Compound	Case	Method	Remark	C_Q(⁹¹Zr) [MHz]	Voronoi spin population of the atom [electrons]
baddeleyite (zirconium(IV) oxide)	C–Ge defect pair (C_{O}–Ge_{Zr}), charge -1, spin 1/2, on the O site with 4 Zr at a mean 2.21 Å, about C1 symmetry, nucleus: Zr with 6 O at 2.02 to 2.34 Å and 1 C at 2.32 Å, 2.32 Å from the atom with the most spin	DD-PBE0 on HSE06 geometries	this charge is never the stable one	-34.7	0.019